{"formula": "amorphous InGaZnO4 (cooled at 3 K/ps)", "case": "O atom (bonded to 2 In and 2 Zn at 1.96 to 2.33 Å), defect-free, quenched sample 3", "xc": "DFT (r2SCAN)", "remark": "such values missed their lab check; a learned potential made the glass; the sign means little, as η is near 1", "quadrupole coupling C_Q of ¹⁷O [MHz]": -2.22, "field-gradient asymmetry η": 0.96}
{"formula": "amorphous InGaZnO_x (In/Ga/Zn molar ratio 3/1/2)", "case": "O atom (bonded to 2 In and 1 Ga at 1.85 to 2.07 Å), sample 1, generated by quenching, no defect introduced", "xc": "LAK on r²SCAN geometries", "remark": "such values missed their lab check; a learned potential made the glass", "quadrupole coupling C_Q of ¹⁷O [MHz]": 2.87}